Computed values

1. NbW2 (I4/mmm), neutral tungsten vacancy, 27-atom cell, W-rich: PET-OMAD-S (machine-learned potential) defect formation enthalpy ΔHf 3.59 eV
2. HfTiC2 (P4/mmm), (110)-oriented surface, 8.9 Å film: PBE work function Φ 4.10 eV